[r2SCAN ΔSCF on r2SCAN+rVV10 geometries] pristine molybdenum (110) substrate, Hf atom (bonded to 4 Cl, and to 4 Mo of the surface) of intact adsorbed HfCl4, surface concentration Γ = 0.89 nm⁻² (remark: not checked against measurements; less sure for a transition metal in a compound): XPS chemical shift of Hf 4f7/2 vs. Hf bonded to 4 Cl in HfCl4(g) (adsorbate-free surface work function added) = -4.44 eV, Hf 4f7/2 binding-energy shift excluding final-state relaxation, with the pre-adsorption surface work function added (reference: Hf bonded to 4 Cl in gas-phase HfCl4) = -1.13 eV, core-hole screening part of ΔEB(Hf 4f7/2) relative to Hf coordinated by 4 Cl in HfCl4(g), with the adsorbate-free work function Φ added = -3.31 eV
[LAK on r2SCAN geometries] In-Ga-Zn oxide (amorphous, 1:2:1 metal atomic ratio), nearest metal to an H on metal at interstitial H (charge -1) (remark: such values missed their lab check; a learned potential made the glass; most sites include a lasting rearrangement of the glass; most sites probably have a lower form): ⁶⁷Zn QCC magnitude (C_Q), avg. of 8 sites where the metal is Zn = 23.9 MHz, smallest absolute ⁶⁷Zn quadrupole coupling constant C_Q among 8 sites occupied by Zn = 13.1 MHz, largest absolute ⁶⁷Zn quadrupole coupling constant C_Q among 8 sites occupied by Zn = 36.8 MHz, ⁶⁷Zn C_Q magnitude std. dev. (1σ, 8 Zn sites) = 7.7 MHz, average absolute value of e²qQ/h (C_Q) for ⁷¹Ga at 5 such sites occupied by gallium = 20.7 MHz, min abs(C_Q) of ⁷¹Ga for 5 sites with Ga as that atom = 9.6 MHz
[B2GP-PLYP-D3(BJ)//ωB97X-D3(BJ)] gas-phase reaction e + IrO2Br2 → IrOBr2 + O⁺ + 2e (remark: not checked against measurements; spin-contaminated): thermodynamic threshold energy at 0 K = 16.82 eV
[LC-ωPBE-D3(BJ)/SMD//B3LYP-D4 with no outer waters] half-reaction [VO2(H2O)4]⁺(aq) + H⁺(aq) + e⁻ → [VO(OH)(H2O)4]⁺(aq) (remark: the same calculation in ωB97M-V/SMD missed its lab check; the method's mean absolute error on like measurements is 0.44 V): E°_red (vs. SHE) = 1.17 V
[RPBE//r2SCAN+rVV10] H-terminated Si(001)-(2×1) with a subsurface P neighbour (one atom, just below the reaction site), reaction GeH4(g) + H* → GeH3* + H2(g) (exchange with a surface group; the molecule's Ge atom gives one of its own H atoms to the leaving group, and takes the surface's) at a surface Si atom, slab model with a 2.36 nm² lateral cell (remark: not checked against measurements; other bonds change too; the product isn't quite the equation's): overall reaction energy, from separated reactants to separated products = 1.18 eV, energy of reaction from isolated reactants to adsorbed products, before any product desorbs = 1.19 eV, desorption energy E_des (gaseous product) = 0.00 eV
[HISS] oxygen vacancy in amorphous indium–gallium–zinc oxide (In:Ga:Zn atomic ratio 5:1:6), mean over sites, EF = E_CBM, vs. ½O2 (remark: a learned potential made the glass; not checked against measurements; some of its traps are shallow in r2SCAN, and may ionise in a larger cell): ΔEf (charge 0) = 3.63 eV
[DFT (r2SCAN)] an extra Ir atom in hydrogenated amorphous silicon carbonitride (SiCN:H) with 39% H, charge +1, mean over cells (remark: the glass is a bond-switching model): Bader atomic charge of Ir at the TS of the hop = -0.34 e, transition-state total magnetic moment for migration = 0 μB, nearest-neighbor distance of Ir at the transition state of migration = 1.64 Å, host strain energy at the saddle point of the hop = 6.73 eV
[rev-vdW-DF2//r2SCAN+rVV10] bare Co(0001), reaction C6H6N* + H2O → aniline + OH* at a full inhibitor layer of aniline (bound by aniline → C6H6N* + ½ H2; 2.0 per nm²), 1.47 nm² cell (remark: r2SCAN+rVV10 missed its lab check on layers' densities and losses; the reference surface isn't in its lowest form): reaction energy from the separated reactants to the adsorbed products = -0.74 eV, energy of the separated products relative to the separated reactants = 0.61 eV, desorption energy E_des of the gas-phase product = 1.35 eV
[DD-PBE0 on HSE06 geometries] diamond cubic Si (space group Fd-3m), vacancy of Si next to interstitial O, charge -1, spin 1/2, about C2v symmetry, nucleus: Si with 3 Si at 2.33 to 2.38 Å, with the most spin, mean of 2 alike (remark: the isotropic part lacks core polarization): ²⁹Si Fermi contact term = -357 MHz, ²⁹Si anisotropic HFCC A_aniso (A∥ = A_iso + 2A_aniso) = -24.7 MHz
[DFT (PBEsol)] an NbOI2-type monolayer of NbOI2, at +2% biaxial strain, relaxed from a polar start (remark: not checked against measurements): VBM relative to the vacuum level above = -5.218 eV, energy of the conduction band bottom with the top-side vacuum level set to zero = -4.397 eV
[r2SCAN+rVV10] initially pristine wurtzite-phase ZnO (10-10), with 6.0 O per nm² replaced by S, periodic surface cell, 1.34 nm² in area: highest occupied energy level of the slab with respect to vacuum = -6.06 eV, LUMO energy of the slab with respect to the vacuum level = -4.89 eV
[r2SCAN+rVV10] Zn on B's site beside a vacancy of N in free-standing monolayer h-BN (remark: not checked against measurements): formation energy when neutral (from hcp Zn, α-B and N2 gas) = 8.08 eV
[r2SCAN+rVV10 on r2SCAN geometries] an extra Ga atom in amorphous Si4O5N2, charge +1, Fermi level at mid-gap, mean over cells' lowest sites (remark: not checked against measurements; a learned potential made the glass): solution energy relative to bulk Ga = 0.74 eV, E_sol (ref. free Ga atom) = -2.29 eV
[DFT (r2SCAN)] In-Ga-Zn oxide (amorphous, 1:4:1 metal atomic ratio), O atom (bonded to 1 In and 3 Ga; 3.87 Å from the defect) at an O vacancy (charge +2; the missing O was bonded to 3 Ga; nearest metals Ga at 2.0 Å, Ga at 2.1 Å, Ga at 2.2 Å, Ga at 2.9 Å and Ga at 3.5 Å) (remark: not checked against measurements; a learned potential made the glass; includes a lasting rearrangement of the glass; without the cell's charged background, about 0.2 eV higher per unit of positive charge; with the core hole its sign may differ): O 1s binding energy shift in the initial-state approximation, relative to the O mean in the pristine film = 0.39 eV, initial-state ΔBE(O 1s) vs. the same atom without the defect = 0.28 eV
[ωB97M-V//r2SCAN+rVV10] amorphous HfO2 with 6.7 OH per nm², reaction PCl3 → PCl2* + Cl*, 1.19 nm² cell (remark: not checked against measurements; one patch of a glass that a learned potential made; other bonds change too): reaction energy from the separated reactants to the adsorbed products = -2.15 eV
[r2SCAN on r2SCAN+rVV10 geometries] hydrogenated amorphous silicon nitride (SiN:H) with 20% H (modelled as Si44N62H26), reaction Si-H + H2S → Si-SH + H2 of one molecule with one Si-H bond, at one 1.48 Å bond picked as typical, with the attacked Si bonded to 1 H and 3 N, and the leaving H to 1 Si (remark: the same calculation in r2SCAN+rVV10 missed its lab check on reaction energies; the glass is a bond-switching model): reaction energy (relative to the gas-phase molecule and pristine glass, by-product in the gas phase, negative if exothermic) = 0.11 eV